single H atom inserted into amorphous Cu60Zr40, mean over cells, most stable site half filled in equilibrium with ideal H2 gas
functional: RPBE on rescaled r2SCAN geometries
remark: the same calculation in r2SCAN missed its lab check on diffusion barriers; a learned potential made the glass
log10 of the gas pressure in bar at 25 °C: -15.0
log10 of the gas pressure in bar at 100 °C: -10.6
log10 of the gas pressure in bar at 400 °C: -2.7